## Mg1 Ni2 Pr2 (P4/mbm)
r²SCAN results
root-mean-square displacement of Pr along one axis at 0 K: 0.039 Å
root-mean-square displacement of Mg along one axis at 0 K: 0.063 Å
root-mean-square displacement of Ni along one axis at 0 K: 0.055 Å

## antimony telluride (P-3m1)
r2SCAN+rVV10 results
root-mean-square displacement of Sb along one axis at 0 K: 0.044 Å
root-mean-square displacement of Te along one axis at 0 K: 0.041 Å

## Ba2 Fe3 O8 Y1 (P4/mmm)
r2SCAN+U results
root-mean-square displacement of Ba along one axis at 0 K: 0.034 Å
root-mean-square displacement of Y along one axis at 0 K: 0.036 Å
root-mean-square displacement of Fe along one axis at 0 K: 0.039 Å
root-mean-square displacement of O along one axis at 0 K: 0.057 Å

## beta-rubidium silanide
r²SCAN results
root-mean-square displacement of Rb along one axis at 0 K: 0.059 Å
root-mean-square displacement of Si along one axis at 0 K: 0.073 Å
root-mean-square displacement of H along one axis at 0 K: 0.166 Å

## cubic ZnIn2S4 (Fd-3m)
r²SCAN results
root-mean-square displacement of Zn along one axis at 0 K: 0.048 Å
root-mean-square displacement of In along one axis at 0 K: 0.040 Å
root-mean-square displacement of S along one axis at 0 K: 0.050 Å

## GaC<sub>4</sub>N<sub>2</sub>H<sub>4</sub>Cl<sub>3</sub> (C2/c)
r2SCAN+rVV10 results
root-mean-square displacement of Ga along one axis at 0 K: 0.048 Å
root-mean-square displacement of C along one axis at 0 K: 0.070 Å
root-mean-square displacement of N along one axis at 0 K: 0.063 Å
root-mean-square displacement of H along one axis at 0 K: 0.141 Å
root-mean-square displacement of Cl along one axis at 0 K: 0.068 Å

## Ba1 Pt2 S3 (P4<sub>1</sub>2<sub>1</sub>2)
r²SCAN results
root-mean-square displacement of Ba along one axis at 0 K: 0.047 Å
root-mean-square displacement of Pt along one axis at 0 K: 0.031 Å
root-mean-square displacement of S along one axis at 0 K: 0.051 Å

## Ta5GeB2 (I4/mcm)
r²SCAN results
root-mean-square displacement of Ta along one axis at 0 K: 0.025 Å
root-mean-square displacement of Ge along one axis at 0 K: 0.033 Å
root-mean-square displacement of B along one axis at 0 K: 0.057 Å